DFT results

SiCH3 adsorbed on Ni-terminated δ-Ni2Si(100) (axes b < a < c)
functional: rev-vdW-DF2
shortest bond from adsorbate Si to surface Ni: 2.34 Å
shortest bond from adsorbate Si to surface Si: 2.53 Å
C-H bond length within the adsorbate: 1.10 Å
C-Si bond length within the adsorbate: 1.89 Å